With PBE, we obtain for TiSiC2 [#156] (P3m1 configuration, 12% heteroatomic pairs) a density of 3.516 g/cm³, a mean distance to the nearest neighbour of 1.947 Å, a lattice constant a of 3.207 Å and a lattice constant c of 21.21 Å.